{"formula": "diffusion of the pair of substitutional Ge and a vacancy on Ni sites along the Σ3 (111)[1-10] symmetric tilt grain boundary in CsCl-type NiAl", "xc": "GGA-PBEsol", "remark": "not checked against measurements", "segregation energy of the defect from the NiAl lattice interior (negative = trapped at the boundary) [eV]": -1.33}